Computed values

r²SCAN gives SrRhPtGa2 (No. 119) a V/N of 19.4 Å3/atom.